Q: What does r2SCAN on HSE06 geometries give for interstitial Al in wurtzite AlN (P63mc) (charge 0, spin 1/2, about Cs symmetry, nucleus: N with 5 Al at 1.94 to 2.12 Å, 3.82 Å from the atom with the most spin, mean of 2 alike)?
A: The ¹⁴N nuclear quadrupole coupling constant is -0.37 MHz and the integrated spin magnetization in the atom's Voronoi volume is 0.029 electrons.

Task: estimate the hybrid DFT (HSE06) result for P<sub>N</sub> in β-silicon nitride (charge -1, spin 1/2, on the N site with 3 Si at a mean 1.74 Å, about C1 symmetry, nucleus: N with 3 Si at 1.70 to 1.75 Å, 1.75 Å from the atom with the most spin) (remark: this charge is never the stable one; the sign means little, as η is near 1).
Answer: ¹⁴N nuclear quadrupole coupling constant -1.41 MHz and EFG asymmetry (V<sub>xx</sub> − V<sub>yy</sub>)/V<sub>zz</sub> 0.90